DFT results

## CuGaO₂(011̄2) deposited on InGaAs₂(100) [zincblende (110)], lattice match 2
r2SCAN+rVV10 results
work of separation: 0.572 J/m²
shortest distance across: 2.31 Å
interface dipole: -0.0149 eV

## CdAs₂O₆(101̄0) deposited on InSe(0001) (P6̄m2)
r2SCAN+rVV10 results
work of separation: 0.273 J/m²
shortest distance across: 3.19 Å
interface dipole: 0.555 eV